1. Cs₄Zr₆SbTe₁₁(0 0 1) [Pm], alternate slab termination: r2SCAN surface energy 0.4 J/m²
2. ScMo₆S₈(1 0 0) [P1̄]: r2SCAN surface energy 0.3 J/m²
3. LuOF (lutetium oxide fluoride) [R3̄m], (0001)-oriented surface: r²SCAN+rVV10 surface energy 0.1 J/m²
4. DyIrSi(1 0 1) [Pnma]: r2SCAN surface energy 1.3 J/m²
5. Sc3CoC4 [Immm], (001) surface, no spin: r2SCAN surface energy 2.0 J/m²
6. YTaON₂(0 1 1) [Cc]: r2SCAN surface energy 1.7 J/m²
7. cubic perovskite RbPaO₃(1 0 0), alternate slab termination: r2SCAN (remark: may be polar) surface energy 1.4 J/m²
8. LaPtGe [I41md], (110) surface: r²SCAN+rVV10 surface energy 1.3 J/m²